CmBO3 (Pna21) was studied in r2SCAN+rVV10, where its density equals 8.95 g/cm³ and its cohesive energy equals 6.98 eV/atom.
Within r2SCAN+U+rVV10, NiVOF5 (P-1) is found to have a calculated band gap of 2.35 eV.
Mg3Mn2TiO6 (C2) was studied in r2SCAN+U, where its largest atomic moment equals 4.20 μB, its magnetisation equals 0.77 T and its lead of parallel spins over the best other order equals -140 meV per magnetic atom.
NaPt4Be2As2 (P4/mmm) was studied in r2SCAN+rVV10, where its energy of formation equals -0.53 eV per atom.